Computed values

O_i in a-InGaZnO₄, at a site where it rests at charge 0 as a peroxide ion, with O bonded to Ga at 1.86 Å, and O bonded to Zn at 2.01 Å, In at 2.15 Å; DFT (r2SCAN) (remark: a learned potential made the glass; not checked against measurements, and a related check on crystals missed; one site in one model; includes a lasting rearrangement of the glass); (2-/0) thermodynamic transition level above the valence band edge: 0.50 eV
B on a lattice site of the Σ5 (210) symmetric tilt boundary with [001] tilt axis in diamond-cubic Si, in charge state -1, with 0.99 nm² of boundary area per solute atom; DFT (PBEsol) (remark: not checked against measurements; no finite-size charge correction); impurity segregation energy from substitutional solution in bulk silicon, energetically most favourable site (negative if bound): -0.14 eV
reaction Ir(CH2CHCH2)(CO)3(g) + 1/4 O2(g) → Ir(s) + CH2CCH2(g) + 3 CO(g) + 1/2 H2O(g); CCSD(T) with measured sublimation enthalpies; enthalpy of reaction at 298 K: 1.28 eV
Sn-doped polar orthorhombic HfO₂ (Pca2₁) with Sn on 6.25% of cation sites, on a (111) polar-phase template at 0% epitaxial strain, in its own energetically favored orientation, one Hf₃₀Sn₂O₆₄ quasirandom configuration; DFT (LDA) (remark: not checked against measurements); relative energy with respect to the ferroelectric Pca2_1 film: 0.0 meV per formula unit